Formula; Symmetry; Method; Atomic volume [Å3/atom]
Ti4C3P; P6_3/mmc; r2SCAN; 11